[r2SCAN+U] Sr2MnSi2O7 melilite, (100) face, O-terminated, with Sr beneath: unoccupied surface-state position below the conduction band edge = 0.45 eV, mean in-plane tensile surface stress = 0.8 N/m